Simulation summary

When beta-aluminum titanate (Cmcm) (+2.4% [010] uniaxial strain) is calculated with B1WC, the theoretical band gap is 4.6 eV.